r2SCAN with half a core hole gives an O atom (neighbours Ga at 1.92 Å (which has 4 O), In at 2.16 Å (4 O), In at 2.37 Å (6 O), Zn at 2.37 Å (4 O); 2.19 Å from the defect) at an O vacancy (charge +2; the missing O was bonded to 1 In and 2 Ga; nearest metals Ga at 1.9 Å, Ga at 2.0 Å, In at 2.6 Å, In at 3.0 Å and Zn at 3.5 Å) in low-density amorphous InGaZnO₄ (5.24 g/cm³) (convolved with a 1 eV broadening function, energies calibrated on the observed peak of ZnO) (remark: not checked against measurements; a learned potential made the glass) an O K-edge absorption intensity at the top of peak 1 of 3 (as a cross section) of 1.29 Mb, a X-ray absorption cross-section σ at the 2nd of 3 O K-edge peaks of 0.83 Mb and a σ_abs at the 3rd of 3 O K-edge peaks of 0.63 Mb.